First-principles data

[SG4] rhombohedral Al5As2Sb3 (space group #160): hole mass (harmonic mean over directions) = 0.215 m_e
[PBEsol+D3(BJ)] orthorhombic GaAl2As2Sb (space group #44), under biaxial strain of +1.2% in the (010) plane: energy relative to the unstrained cell = 3.060 meV/atom, mean in-plane stress, positive in tension = 1.637 GPa
[r²SCAN] Na2AgAuSe2 (space group P-6m2), on the lattice of Na2AgAuTe2 (remark: without LO-TO splitting): highest zone-center phonon = 151 cm-1
[r²SCAN+D3(BJ)] monoclinic tin(IV) chloride (SnCl4) (space group #15), pressurized to 3 GPa: lattice constant a = 11.30 Å, lattice constant b = 4.986 Å, lattice constant c = 9.910 Å, density = 3.455 g/cm³, mean distance to the nearest neighbour = 2.290 Å, mean distance from the Sn site to its 4 nearest neighbours = 2.290 Å
[DSH] rhombohedral CaCdZn2Te4 (space group #160): theoretical smallest direct gap = 2.128 eV
[r²SCAN] monoclinic Lu2TaNbSe8 (space group #3): theoretical band gap = 0.59 eV
[PBEsol+SOC] rock-salt gallium telluride (space group #225), under biaxial strain of +0.75% in the (001) plane: density of states within about 0.2 eV of the Fermi level = 0.397 states/eV per atom, mean Fermi velocity = 11.42 10⁵ m/s
[SOGGA] orthorhombic CsLuGaF7 (space group #38): theoretical smallest direct gap = 4.198 eV
[PET-OMAD-S (machine-learned potential)] cubic MgGa3 (space group #221) (remark: without LO-TO splitting): highest zone-center phonon = 219 cm-1
[PBEsol] Na8Se3S (space group Pm-3m): bulk modulus = 27 GPa
[PBEsol] rhombohedral Hf2GaC (space group #166): resistivity at 300 K = 15.8 μΩ cm
[PBEsol] LuNbO4 (space group F-43m) (remark: without LO-TO splitting): highest zone-center phonon = 960 cm-1
[HSE06] tetragonal Y3Fe2In (space group #123) (remark: doubtful: it relaxed to a cell whose proportions differ from the given one's by over 8%): formation energy = -0.19 eV/atom
[MACE-MPA-0+D3(BJ) (machine-learned potential)] triclinic Ba4Ge2SeS7 (space group #1): formation energy = -1.57 eV/atom
[HSE03] tetragonal NaAgF4 (space group #140): theoretical band gap = 3.17 eV
[MACE-MPA-0 (machine-learned potential)] NaCu4P3 (space group R-3m): bulk modulus = 66 GPa